Simulation summary

Task: estimate the DFT-r2SCAN result for PtSmAs (space group P6$_3$/mmc, No. 194) (remark: metallic, and in good metals electrons carry most of the heat).
Answer: electronic thermal conductivity from the Wiedemann–Franz law at room temperature 14 W m⁻¹ K⁻¹, B/G 2.34, longitudinal sound velocity 4.12 km s⁻¹, speed of sound (transverse waves) 2.15 km s⁻¹, mean acoustic wave velocity 2.41 km s⁻¹, Θ$_D$ 260 K and minimum lattice thermal conductivity 0.62 W m⁻¹ K⁻¹

Q: What does DFT-r2SCAN give for RuNiY$_2$ (space group P4/mmm, No. 123) (remark: metallic, and in good metals electrons carry most of the heat)?
A: The electronic thermal conductivity from the Wiedemann–Franz law at room temperature is 86 W m⁻¹ K⁻¹, the B/G is 2.07, the longitudinal sound velocity is 4.78 km s⁻¹, the speed of sound (transverse waves) is 2.59 km s⁻¹, the mean acoustic wave velocity is 2.89 km s⁻¹, the Θ$_D$ is 320 K and the minimum lattice thermal conductivity is 0.77 W m⁻¹ K⁻¹.

Task: estimate the DFT-r2SCAN result for C15 CaPd2 (space group Fd-3m) (remark: metallic, and in good metals electrons carry most of the heat).
Answer: electronic thermal conductivity from the Wiedemann–Franz law at room temperature 36 W m⁻¹ K⁻¹, B/G 2.64, longitudinal sound velocity 4.60 km s⁻¹, speed of sound (transverse waves) 2.31 km s⁻¹, mean acoustic wave velocity 2.59 km s⁻¹, Θ$_D$ 290 K and minimum lattice thermal conductivity 0.73 W m⁻¹ K⁻¹

Task: estimate the DFT-r2SCAN result for lead (space group Fm$\bar{3}$m, No. 225) (remark: metallic, and in good metals electrons carry most of the heat).
Answer: electronic thermal conductivity from the Wiedemann–Franz law at room temperature 40 W m⁻¹ K⁻¹, B/G 4.11, longitudinal sound velocity 2.31 km s⁻¹, speed of sound (transverse waves) 0.99 km s⁻¹, mean acoustic wave velocity 1.12 km s⁻¹, Θ$_D$ 106 K and minimum lattice thermal conductivity 0.24 W m⁻¹ K⁻¹
Measurements on it find a longitudinal speed of sound of 2160 m/s (293 K), a transverse speed of sound of 700 m/s, or 0.7 km/s (293 K) and a Debye temperature of 105 K (0 K, from elastic constants).

Q: What does DFT-r2SCAN give for Ni$_3$La$_7$ (space group P6$_3$mc, No. 186) (remark: metallic, and in good metals electrons carry most of the heat)?
A: The electronic thermal conductivity from the Wiedemann–Franz law at room temperature is 1.9 W m⁻¹ K⁻¹, the B/G is 7.08, the longitudinal sound velocity is 2.71 km s⁻¹, the speed of sound (transverse waves) is 0.94 km s⁻¹, the mean acoustic wave velocity is 1.06 km s⁻¹, the Θ$_D$ is 104 K and the minimum lattice thermal conductivity is 0.27 W m⁻¹ K⁻¹.

Q: What does DFT-r2SCAN give for TaTi$_3$N$_4$ (space group Pm$\bar{3}$m, No. 221) (remark: metallic, and in good metals electrons carry most of the heat)?
A: The electronic thermal conductivity from the Wiedemann–Franz law at room temperature is 31 W m⁻¹ K⁻¹, the B/G is 1.61, the longitudinal sound velocity is 8.43 km s⁻¹, the speed of sound (transverse waves) is 4.91 km s⁻¹, the mean acoustic wave velocity is 5.45 km s⁻¹, the Θ$_D$ is 758 K and the minimum lattice thermal conductivity is 2.2 W m⁻¹ K⁻¹.

Q: What does DFT-r2SCAN give for MoW (space group C2/m, No. 12) (remark: metallic, and in good metals electrons carry most of the heat)?
A: The electronic thermal conductivity from the Wiedemann–Franz law at room temperature is 130 W m⁻¹ K⁻¹, the B/G is 2.06, the longitudinal sound velocity is 5.76 km s⁻¹, the speed of sound (transverse waves) is 3.12 km s⁻¹, the mean acoustic wave velocity is 3.48 km s⁻¹, the Θ$_D$ is 414 K and the minimum lattice thermal conductivity is 1.1 W m⁻¹ K⁻¹.

Task: estimate the DFT-r2SCAN result for InIr$_2$Mg (space group Fm$\bar{3}$m, No. 225) (remark: metallic, and in good metals electrons carry most of the heat).
Answer: electronic thermal conductivity from the Wiedemann–Franz law at room temperature 230 W m⁻¹ K⁻¹, B/G 2.02, longitudinal sound velocity 4.71 km s⁻¹, speed of sound (transverse waves) 2.57 km s⁻¹, mean acoustic wave velocity 2.87 km s⁻¹, Θ$_D$ 341 K and minimum lattice thermal conductivity 0.87 W m⁻¹ K⁻¹

Q: What does DFT-r2SCAN give for PdLaGeP (space group P4/nmm, No. 129) (remark: metallic, and in good metals electrons carry most of the heat)?
A: The electronic thermal conductivity from the Wiedemann–Franz law at room temperature is 17 W m⁻¹ K⁻¹, the B/G is 2.25, the longitudinal sound velocity is 4.52 km s⁻¹, the speed of sound (transverse waves) is 2.39 km s⁻¹, the mean acoustic wave velocity is 2.67 km s⁻¹, the Θ$_D$ is 286 K and the minimum lattice thermal conductivity is 0.67 W m⁻¹ K⁻¹.

Task: estimate the DFT-r2SCAN result for MnAu2 (space group I4/mmm) (remark: metallic, and in good metals electrons carry most of the heat).
Answer: electronic thermal conductivity at room temperature from the Wiedemann–Franz law (PBEsol) 190 W m⁻¹ K⁻¹, B/G 3.92, longitudinal sound velocity 3.43 km s⁻¹, speed of sound (transverse waves) 1.50 km s⁻¹, mean acoustic wave velocity 1.69 km s⁻¹, Θ$_D$ 197 K and minimum lattice thermal conductivity 0.55 W m⁻¹ K⁻¹

Task: estimate the DFT-r2SCAN result for WPd4 (space group I4/m) (remark: metallic, and in good metals electrons carry most of the heat).
Answer: electronic thermal conductivity from the Wiedemann–Franz law at room temperature 28 W m⁻¹ K⁻¹, B/G 2.70, longitudinal sound velocity 5.02 km s⁻¹, speed of sound (transverse waves) 2.50 km s⁻¹, mean acoustic wave velocity 2.81 km s⁻¹, Θ$_D$ 340 K and minimum lattice thermal conductivity 0.93 W m⁻¹ K⁻¹

Q: What does r²SCAN+rVV10 give for Sc$_5$AsTe$_5$ (space group C2/m, No. 12) (remark: metallic, and in good metals electrons carry most of the heat)?
A: The Wiedemann–Franz estimate of the electron thermal conductivity in r2SCAN at room temperature is 18 W m⁻¹ K⁻¹, the B/G is 1.51, the longitudinal sound velocity is 4.59 km s⁻¹, the speed of sound (transverse waves) is 2.73 km s⁻¹, the mean acoustic wave velocity is 3.02 km s⁻¹, the Θ$_D$ is 303 K and the minimum lattice thermal conductivity is 0.64 W m⁻¹ K⁻¹.

Q: What does DFT-r2SCAN give for SnAlTi$_4$C$_2$ (space group P$\bar{6}$m2, No. 187) (remark: metallic, and in good metals electrons carry most of the heat)?
A: The electronic thermal conductivity from the Wiedemann–Franz law at room temperature is 48 W m⁻¹ K⁻¹, the B/G is 1.30, the longitudinal sound velocity is 7.55 km s⁻¹, the speed of sound (transverse waves) is 4.66 km s⁻¹, the mean acoustic wave velocity is 5.14 km s⁻¹, the Θ$_D$ is 629 K and the minimum lattice thermal conductivity is 1.6 W m⁻¹ K⁻¹.

Q: What does DFT-r2SCAN give for Nb4InGaC2 (space group P-6m2) (remark: metallic, and in good metals electrons carry most of the heat)?
A: The electronic thermal conductivity from the Wiedemann–Franz law at room temperature is 26 W m⁻¹ K⁻¹, the B/G is 1.65, the longitudinal sound velocity is 6.35 km s⁻¹, the speed of sound (transverse waves) is 3.68 km s⁻¹, the mean acoustic wave velocity is 4.08 km s⁻¹, the Θ$_D$ is 491 K and the minimum lattice thermal conductivity is 1.2 W m⁻¹ K⁻¹.

Task: estimate the r²SCAN+rVV10 result for GaRhCaSr (space group R3m, No. 160) (remark: metallic, and in good metals electrons carry most of the heat).
Answer: Wiedemann–Franz estimate of the electron thermal conductivity in r2SCAN at room temperature 28 W m⁻¹ K⁻¹, B/G 3.15, longitudinal sound velocity 3.30 km s⁻¹, speed of sound (transverse waves) 1.56 km s⁻¹, mean acoustic wave velocity 1.76 km s⁻¹, Θ$_D$ 168 K and minimum lattice thermal conductivity 0.37 W m⁻¹ K⁻¹

Task: estimate the DFT-r2SCAN result for Sc$_5$P$_4$Se (space group I4/m, No. 87) (remark: metallic, and in good metals electrons carry most of the heat).
Answer: electronic thermal conductivity from the Wiedemann–Franz law at room temperature 50 W m⁻¹ K⁻¹, B/G 1.41, longitudinal sound velocity 7.25 km s⁻¹, speed of sound (transverse waves) 4.38 km s⁻¹, mean acoustic wave velocity 4.84 km s⁻¹, Θ$_D$ 539 K and minimum lattice thermal conductivity 1.2 W m⁻¹ K⁻¹

Task: estimate the DFT-r2SCAN result for Ti$_3$Hf (space group Cmcm, No. 63) (remark: metallic, and in good metals electrons carry most of the heat).
Answer: electronic thermal conductivity from the Wiedemann–Franz law at room temperature 14 W m⁻¹ K⁻¹, B/G 2.13, longitudinal sound velocity 5.07 km s⁻¹, speed of sound (transverse waves) 2.72 km s⁻¹, mean acoustic wave velocity 3.04 km s⁻¹, Θ$_D$ 341 K and minimum lattice thermal conductivity 0.83 W m⁻¹ K⁻¹

Task: estimate the DFT-r2SCAN result for SrRh4P3 (space group P4/mmm) (remark: metallic, and in good metals electrons carry most of the heat).
Answer: electronic thermal conductivity from the Wiedemann–Franz law at room temperature 35 W m⁻¹ K⁻¹, B/G 1.93, longitudinal sound velocity 5.32 km s⁻¹, speed of sound (transverse waves) 2.94 km s⁻¹, mean acoustic wave velocity 3.28 km s⁻¹, Θ$_D$ 382 K and minimum lattice thermal conductivity 0.96 W m⁻¹ K⁻¹

Task: estimate the DFT-r2SCAN result for Al$_2$PtSrSi (space group I4mm, No. 107) (remark: metallic, and in good metals electrons carry most of the heat).
Answer: electronic thermal conductivity from the Wiedemann–Franz law at room temperature 44 W m⁻¹ K⁻¹, B/G 1.79, longitudinal sound velocity 5.13 km s⁻¹, speed of sound (transverse waves) 2.91 km s⁻¹, mean acoustic wave velocity 3.23 km s⁻¹, Θ$_D$ 357 K and minimum lattice thermal conductivity 0.84 W m⁻¹ K⁻¹

Task: estimate the DFT-r2SCAN result for IrGaAl2 (space group Cmcm) (remark: metallic, and in good metals electrons carry most of the heat).
Answer: electronic thermal conductivity from the Wiedemann–Franz law at room temperature 22 W m⁻¹ K⁻¹, B/G 3.55, longitudinal sound velocity 4.70 km s⁻¹, speed of sound (transverse waves) 2.13 km s⁻¹, mean acoustic wave velocity 2.40 km s⁻¹, Θ$_D$ 283 K and minimum lattice thermal conductivity 0.78 W m⁻¹ K⁻¹

Task: estimate the DFT-r2SCAN result for AlZn$_2$AuY$_4$ (space group R$\bar{3}$m, No. 166) (remark: metallic, and in good metals electrons carry most of the heat).
Answer: electronic thermal conductivity from the Wiedemann–Franz law at room temperature 16 W m⁻¹ K⁻¹, B/G 1.94, longitudinal sound velocity 4.36 km s⁻¹, speed of sound (transverse waves) 2.41 km s⁻¹, mean acoustic wave velocity 2.69 km s⁻¹, Θ$_D$ 281 K and minimum lattice thermal conductivity 0.63 W m⁻¹ K⁻¹

Task: estimate the DFT-r2SCAN result for Zn$_2$Ag$_2$CaBa (space group P$\bar{3}$m1, No. 164) (remark: metallic, and in good metals electrons carry most of the heat).
Answer: electronic thermal conductivity at room temperature from the Wiedemann–Franz law (PBEsol) 23 W m⁻¹ K⁻¹, B/G 3.78, longitudinal sound velocity 3.11 km s⁻¹, speed of sound (transverse waves) 1.38 km s⁻¹, mean acoustic wave velocity 1.55 km s⁻¹, Θ$_D$ 157 K and minimum lattice thermal conductivity 0.38 W m⁻¹ K⁻¹

Q: What does DFT-r2SCAN give for Ga$_5$PdLa (space group P4/mmm, No. 123) (remark: metallic, and in good metals electrons carry most of the heat)?
A: The electronic thermal conductivity at room temperature from the Wiedemann–Franz law (PBEsol) is 29 W m⁻¹ K⁻¹, the B/G is 1.83, the longitudinal sound velocity is 4.37 km s⁻¹, the speed of sound (transverse waves) is 2.46 km s⁻¹, the mean acoustic wave velocity is 2.74 km s⁻¹, the Θ$_D$ is 301 K and the minimum lattice thermal conductivity is 0.70 W m⁻¹ K⁻¹.

Task: estimate the DFT-r2SCAN result for AlZnCuBa (space group R3m, No. 160) (remark: metallic, and in good metals electrons carry most of the heat).
Answer: electronic thermal conductivity from the Wiedemann–Franz law at room temperature 24 W m⁻¹ K⁻¹, B/G 2.21, longitudinal sound velocity 3.94 km s⁻¹, speed of sound (transverse waves) 2.09 km s⁻¹, mean acoustic wave velocity 2.34 km s⁻¹, Θ$_D$ 241 K and minimum lattice thermal conductivity 0.54 W m⁻¹ K⁻¹